DFT results

Crystal  Space group  Theory  Calculated band-gap energy [eV]
PbCd3Si2O9  P21/c  HSE  2.3
Ga1 Nb2 O5  P-1  r²SCAN  0.0